First-principles data

## Ni3Ti7 (P6_3mc), (10-10) face, film thickness 13.5 Å
DFT-PBEsol results
surface energy per unit area: 2.13 J/m²

## NiBaO2, film with its surfaces parallel to the (100) planes, thickness of about 14 Å, with substitution of the outermost O by Se
HISS results
maximum local spin moment: 0.448 μ_B